orthorhombic AlAg5 (Cmmm, no. 65), (010) surface plane, 18.1 Å thick film; r²SCAN+D4; E_surf 1.26 J m-2
ZrHf2SeS5 (Cm); HSE06+D3(BJ); harmonic mean of the directional hole effective masses 0.734 m_0
WCrO4 (Cmmm), (010) surface, 10.0 Å film; DFT (r2SCAN) (remark: not the ground state); net magnetic moment μ 0.60 Bohr magnetons per atom
monoclinic BiY4As2Se (P2/m, no. 10); DFT-PBEsol; density of states N(E) averaged over approximately EF ± 0.4 eV 0.272 states/eV per atom
tetragonal MoNb14Ta (P4/mmm, no. 123), point defect N_{i}^{0}, 32 atoms per supercell; r²SCAN+SOC; density of states N(E) averaged over approximately EF ± 0.4 eV 1.082 states/eV per atom
Nb2VMo (F-43m), (110) surface, 6.7 Å film; DFT (r2SCAN); work function φ 4.66 eV
tetragonal Mo5B2P (I4/mcm, no. 140); WC; calculated band gap 0.00 eV
Cs3K2AuAs2 (R-3m); DFT (r2SCAN) (remark: doubtful); harmonic mean of the directional hole effective masses 1.099 m_0
monoclinic MgBa5 (C2/m, no. 12), (100) surface plane, 13.6 Å thick film; mBEEF; density of states N(E) averaged over approximately EF ± 0.2 eV 1.530 states/eV per atom
tetragonal TlIO4 (thallium(I) periodate) (I41/a, no. 88), (100) surface plane, 8.8 Å thick film; HISS; E_vac − E_VBM 8.48 eV
rhombohedral InHgPSe (R3m, no. 160), (11-20) surface plane, 6.3 Å thick film; hybrid DFT (HSE06); electron affinity 4.08 eV
monoclinic Sc5RbTe4Se4 (Cm, no. 8); DFT (r2SCAN); density 4.627 g/cm^3; mean nearest-neighbor separation 2.821 Å; a-axis lattice constant 20.79 Å; b 4.037 Å; c 10.09 Å; conventional unit-cell parameter β 105.5 °
Au2AgIn2 (Pmmn), neutral Au vacancy (next to 2 Ag and 6 In), 30-atom cell, from the pure elements; DFT-PBEsol; E_form 0.98 eV
Mg3PdZn, (110) film, about 9 Å thick (on the ordered crystal's own axes), with In for the outermost Mg; DFT (LDA); work function φ 3.92 eV
hexagonal GaHf4GeC2 (P-6m2, no. 187), (11-20) surface plane, 8.2 Å thick film; BEEF-vdW; work function φ 3.65 eV
tetragonal NiSr2O3Cl (P4/nmm, no. 129); DFT-PBEsol; net magnetic moment μ 0.13 Bohr magnetons per atom
monoclinic TiSc5As6 (C2/m, no. 12), (010) surface plane, 5.7 Å thick film; hybrid DFT (HSE06) (remark: doubtful: it includes the strain energy of another functional's geometry); E_surf 1.50 J m-2
tetragonal cesium perrhenate (I41/amd, no. 141), (001) surface plane, 7.3 Å thick film; DFT (r2SCAN); E_surf 0.14 J m-2
monoclinic AlHf4Ge7 (C2, no. 5), point defect Zn_{Al}, sublattice concentration 1/4; SOGGA11; density of states N(E) averaged over approximately EF ± 0.4 eV 0.236 states/eV per atom
Zr3O, (10-10) film, about 8 Å thick, with N for the outermost O; hybrid DFT (HSE06); calculated band gap 0.00 eV
trigonal Cu2BaGeS4 (P3121, no. 152), point defect V_{Cu}^{0}, 24 atoms per supercell; rev-vdW-DF2 (remark: doubtful); net μ_spin per cell 0.276 Bohr magnetons; largest on-site spin moment 0.044 Bohr magnetons
tetragonal Tl2Pd (I4/mcm, no. 140), (101) surface plane, 6.5 Å thick film; hybrid DFT (HSE06); density of states N(E) averaged over approximately EF ± 0.2 eV 0.410 states/eV per atom
hexagonal zirconium monoxide, point defect Mg_{Zr} (6-fold site), sublattice concentration 1/18; DFT (r2SCAN); a-axis lattice constant 5.300 Å; c 3.150 Å; mean distance between the dopant and its 6 nearest neighbours 2.210 Å; ΔV_atom/V_atom -0.745 %
orthorhombic Au4Pd3Y (Immm, no. 71), (010) surface plane, 10.3 Å thick film; PET-OMAD-S (machine-learned potential); E_surf 1.41 J m-2